When the reaction Hf(NMe2)4 → C8H23HfN4* + H* (by C-H scission; Hf(NMe2)4 = tetrakis(dimethylamido)hafnium) at a full inhibitor layer of butyl(dimethylamino)dimethylsilane (bound by SiMe2(nBu)(NMe2) → SiC8H20N* + ½ H2; 2.0 per nm²), less one molecule per cell, on W (110), bare (A = 1.48 nm² per cell) is calculated with r²SCAN+rVV10, the reacting C-H distance at the transition state is 1.56 Å, the reacting H-W distance at the transition state is 1.86 Å and the reacting C-W distance at the transition state is 2.33 Å. When a C interstitial (C<sub>i</sub>) in zinc-blende Si<sub>0.5</sub>Ge<sub>0.5</sub> (an ordered alloy, charge -1, spin 1/2, about Cs symmetry, nucleus: Si with 1 C at 1.78 Å and 3 Ge at 2.37 to 2.49 Å, 3.07 Å from the atom with the most spin) is calculated with r²SCAN on HSE06 geometries, the net spin on the atom (in its Voronoi cell) is 0.017 electrons. We ran one-shot HSE06 on r²SCAN+rVV10 orbitals and geometries on a free-standing (011) film of 8 cation layers cut from polar orthorhombic (Pca21) ZrO2 (polar axis c, with 4 H2O taken up on each face per 38 Å² cell) (remark: not checked against measurements; some molecules are loosely bound and turn easily; sensitive to the arrangement of H; the k-mesh can miss a band edge) and found that its ionisation energy (polarization's positive face) is 5.95 eV, its ionisation energy (polarization's negative face) is 6.82 eV, its electron affinity (polarization's positive face) is 1.64 eV, its electron affinity (polarization's negative face) is 2.51 eV and its theoretical band gap (counting any surface states) is 4.32 eV. When the reaction MoO2F2(g) + 3 SiH4(g) → Mo(s) + SiF2(g) + 2 SiH3OH(g) + 2 H2(g) is calculated with optB88-vdW//rev-vdW-DF2 (remark: this method missed its lab check, putting depositions too far uphill), the electronic reaction energy is -1.78 eV, the reaction free energy with each gas at 1 bar (200 °C) is -2.38 eV, the reaction free energy with each gas at 1 bar (300 °C) is -2.53 eV and the reaction free energy with each gas at 1 bar (400 °C) is -2.69 eV. When a Ga atom (bonded to 4 O; 3.92 Å from the defect) at an O vacancy (charge 0; the missing O was bonded to 3 In and 1 Ga; nearest metals Ga at 1.4 Å, In at 1.9 Å, In at 2.2 Å, In at 2.6 Å and Ga at 3.4 Å) in am-InGaZnO<sub>4</sub> is calculated with LAK on r²SCAN geometries (remark: such values missed their lab check; a learned potential made the glass), the quadrupole coupling C_Q of ⁷¹Ga is 23.1 MHz. When the coincidence interface of Si-terminated NiSi2(111) with N-terminated TiN(111) (7:12 surface unit cells, twist angle 10.9°, in-plane strain in TiN of -2.8% and -2.8%) is calculated with PBEsol (remark: the same calculation in r2SCAN missed its lab check; an idealized interface; a lower structure may exist; the parted face is only metastable), the work of adhesion is 2.69 J/m² and the work of separation (each face keeping its interfacial atoms) is 3.13 J/m². When nitrogen incorporated in place of oxygen in an amorphous oxide of In, Ga and Zn in the atomic ratio 2:1:2 is calculated with r2SCAN (remark: a learned potential made the glass; not checked against measurements, and a related check on crystals missed; a single hole may be bound too weakly), the standard deviation over sites of the transition level (+1/0) is 0.38 eV, the standard deviation over sites of the transition level (0/-1) is 0.33 eV, the standard deviation over sites of the transition level above valence band (+1/0) is 0.41 eV and the standard deviation over sites of the transition level above valence band (0/-1) is 0.34 eV. When a surface O atom (bonded to Si, and to Hf of the adsorbate; 0.5 Å below the adsorbate-free surface's top heavy atom; one of 3 alike) beside the adsorbed product of the step O-H* + (O)2HfCl2* → (O)3HfCl* + HCl (earlier: HfCl4 binds at O-H and loses Cl as HCl, then the grafted group loses Cl as HCl to another O-H) on non-crystalline SiO<sub>2</sub> carrying 4.1 OH per nm² of surface (adsorbate coverage of 0.69 per nm²) is calculated with r²SCAN+rVV10 (remark: one small patch, and a learned potential made the glass; the surface is metastable, as it has a lower form; the product may have lower forms), the bond length O-Si is 1.63 Å and the bond length O-Hf (to the adsorbate) is 1.98 Å. When gaseous Al(CH3)BrCl (10 Pa in a N<sub>2</sub> background of 100 Pa) is calculated with unimolecular rate theory on ωB97M-V//PBE0-D3(BJ) (remark: this method missed its lab check on main-group rates), the log10 of an upper bound on the total one-step unimolecular decomposition rate in s⁻¹ (100 °C) is -31.8, the log10 of an upper bound on the total one-step unimolecular decomposition rate in s⁻¹ (200 °C) is -21.4, the log10 of an upper bound on the total one-step unimolecular decomposition rate in s⁻¹ (300 °C) is -14.7, the log10 of an upper bound on the total one-step unimolecular decomposition rate in s⁻¹ (400 °C) is -10.2 and the temperature at which an upper bound on the total one-step unimolecular decomposition rate reaches 0.01 s⁻¹ is 745 °C. When a Zn atom (neighbours O at 2.01, 2.09 and 2.13 Å; H at 1.76 and 1.85 Å; nearest metal Zn at 2.88 Å; 1.74 Å from the defect) at an O vacancy holding two H (charge 0; as two H on metals; the missing O was bonded to 4 In and 1 Zn; nearest metals Zn at 1.7 Å, In at 2.4 Å, In at 2.6 Å, In at 2.7 Å and In at 2.7 Å) in amorphous oxide of In and Zn in the atomic ratio 5:1 is calculated with LAK ΔSCF on r²SCAN geometries (remark: not checked against measurements; a learned potential made the glass), the core-level Zn 2p binding-energy shift (relative to its element's mean in the defect-free film) is 0.34 eV. We ran PBEsol at r²SCAN's lattice on the In-N pair (In<sub>Si</sub>–N<sub>Si</sub>) in Si (silicon) (charge 0, C3v symmetry, local vibrational mode: the only one, 2-fold degenerate) and found that its harmonic wavenumber (64-site cell, one k-point) is 551 cm-1. We ran optB88-vdW//rev-vdW-DF2 on the dissociation step *RuH(PF<sub>3</sub>) → *RuH + *PF<sub>3</sub> on the (0001) facet of Ru (remark: the same calculation in rev-vdW-DF2 missed its lab check; a bond is so stretched that an adsorbate may be little more than its pieces; a ligand is bound by another atom than usual; the barrier may be far too high, as the path may not begin at the reactant's lowest pose; the path may not begin at the reactant's pose; the saddle is mainly another motion than the bond's breaking) and found that its activation barrier from the adsorbed reactant is 0.49 eV. We ran r²SCAN on r²SCAN+rVV10 geometries on a Si atom (in SiH3; bonded to 3 H, and to 2 O of the surface) of reacted SiH3Cl (split into SiH3 (on Hf and O) and Cl (on Hf)) on hydroxylated monoclinic HfO<sub>2</sub>(-111) surface (2.3 terminal OH/nm², 2.3 bridging OH/nm²) (adsorbate coverage of 0.76 per nm²) (remark: other products may be lower) and found that its Bader charge of Si (ground state) is 2.88 e, its Bader charge of Si (with the core hole, counting its charge) is 2.30 e and its adsorbate's gain of Bader electrons with the core hole (which overstates the charge transfer) is 0.43. When the gas-phase reaction TiCl4(OMe2) → TiCl4 + Me2O is calculated with CCSD(T)//PBE0-D3(BJ) (remark: not checked against measurements), the bond dissociation enthalpy at 298 K is 43.7 kJ/mol. When the (-111) surface of monoclinic (P21/c) Hf0.5Zr0.5O2 (with water at a chemical potential of -1.0 eV from a free molecule's energy at 0 K, lowest termination found) is calculated with r²SCAN+rVV10 (remark: this method missed its lab check), the surface energy is 1.02 J/m². We ran r²SCAN+rVV10//rev-vdW-DF2 on the reaction Ti(N(CH3)2)3(Cp)* + H* → Ti(N(CH3)2)2(Cp)* + HN(CH3)2* on Al-terminated γ-TiAl(110) (remark: this method puts whole depositions too far uphill; the slab's lower magnetic state isn't used) and found that its reaction energy (each species adsorbed separately) is -1.32 eV. We ran r²SCAN+rVV10 on the reaction [C4H9O3P]H* + MoO2Cl2 → [C4H9O3P]MoOCl2(OH)* at a full inhibitor layer of butylphosphonic acid (bound by BuPO3H2 + OH* → PC4H10O3* + H2O; 5.4 per nm²) on amorphous Al2O3 with 7.2 OH per nm² (1.11 nm² cell) (remark: an unconfirmed saddle; one patch of a glass that a learned potential made; the reference layer relaxed to a lower form; the slab has a lower form) and found that its Bader charge of the reacting H atom at the transition state is 0.66 e and its Bader charge of the reacting Mo atom at the transition state is 2.54 e. When the bcc Mo(110) / D022 Al3Nb(112) junction (bottom → top, 12:3 surface cells, ε<sub>max</sub> = 0.7%, close-packed rows ∥) is calculated with r2SCAN (remark: this method missed its lab check; an idealized interface), the work of adhesion (between the lower Mo and the upper Al3Nb) is 4.16 J/m². We ran r²SCAN ΔSCF on r²SCAN+rVV10 geometries on a surface Si atom (bonded to 3 C, and to O of the adsorbate; level with the adsorbate-free surface's top heavy atom) beside reacted atomic O (turned into OH (with H from the slab, on Si)) on 4H-SiC(0001) slab with one H atom bonded to each top-layer Si atom (adsorbate coverage of 1.02 per nm²) (remark: other products may be lower) and found that its core-level Si 2p3/2 binding energy (from the vacuum level of the adsorbate-free surface, calibrated to one measured line) is 106.03 eV, its core-level Si 2p3/2 binding-energy shift (relative to the substrate's own line) is 0.40 eV, its initial-state part of the Si 2p3/2 shift (relative to the substrate's own line) is 0.01 eV and its final-state (screening) part of the Si 2p3/2 shift (relative to the substrate's own line) is 0.39 eV. When a (110) slab in vacuum with 5 cation layers cleaved from bulk rock-salt GaN (space group Fm-3m) (before adsorption) is calculated with r²SCAN on r²SCAN+rVV10 geometries (remark: not checked against measurements; unsure, as the film's gap is nearly or fully closed in r2SCAN+rVV10; it may have no barrier to the lower form; only metastable), the surface energy (mean of both faces) is 2.16 J/m2, the energy relative to the bulk wurtzite (P63mc) phase is 1608.7 meV per cation and the magnitude of the difference between its faces' vacuum levels is 0.01 eV. When interstitial O in amorphous In-Zn oxide (In:Zn = 1:3) (at a site where it rests at charge 0 as a peroxide ion, with O bonded to Zn at 1.94 Å, In at 2.17 Å, and O bonded to Zn at 1.98 Å, In at 2.24 Å, In at 2.63 Å, Fermi level at the conduction band minimum, against ½O2) is calculated with DD-PBE0 (remark: a learned potential made the glass; not checked against measurements, and a related check on crystals missed; a single hole may be bound too weakly; one site in one model), the formation energy (charge -1) is 0.44 eV. We ran RPBE ΔSCF on r²SCAN+rVV10 geometries on a C atom (in CH3AlCl; bonded to 3 H and Al) of reacted AlMe2Cl (split into CH3AlCl (on Co and Si) and CH3 (on Si)) on adsorbate-free (111) surface of CoSi<sub>2</sub> with Si/Co/Si as its top three atomic layers (adsorbate coverage of 0.91 per nm²) (remark: not checked against measurements; other products may be lower) and found that its core-level C 1s binding-energy shift (relative to C bonded to 3 H and Al in gaseous AlMe2Cl, after adding the adsorbate-free surface's work function) is -1.39 eV. We ran a collision-limit estimate on r²SCAN-D4//PBE0-D3(BJ) on the gas-phase reaction Si(NH2)3(NMe2) → Si(NH2)2(NMe2) + NH2 (remark: not checked against measurements) and found that its log10 of an upper bound on the high-pressure rate constant in s⁻¹ (200 °C) is -28.7, its log10 of an upper bound on the high-pressure rate constant in s⁻¹ (300 °C) is -20.3 and its log10 of an upper bound on the high-pressure rate constant in s⁻¹ (400 °C) is -14.4. We ran r²SCAN-D4//ωB97X-D3(BJ) on dissociative electron capture by gaseous CF<sub>2</sub>Br<sub>2</sub> to give CF<sub>2</sub>Br⁻ and atomic bromine (remark: not checked against measurements) and found that its thermochemical threshold energy at 0 K is 0.52 eV.